According to r²SCAN, Ge2Th (space group Cmcm) has a ΔEf of -0.65 eV per atom.
At the r2SCAN+rVV10 level, Ta4N5 (space group I4/m) shows a ΔEf of -1.34 eV per atom.
At the r²SCAN level, Hf2Pt5Au (space group P-62m) shows a ΔEf of -1.01 eV per atom.
According to r²SCAN, GaP3Sr3 (space group Cmce) has a ΔEf of -1.19 eV per atom.